near-interfacial V_O defect with one S atom added, a-HfO2 on a-In2O3, distance from interface 1 into the amorphous In2O3: 0.6 Å by DFT (r2SCAN) (remark: one site in one model; a metastable level in HSE06; the glass itself may hold the carrier; includes a wider rearrangement of the stack; its depth differs with its charge; the same calculation in HSE06 missed its lab check) → transition level above valence band of amorphous In2O3 (+1/0) 0.53 eV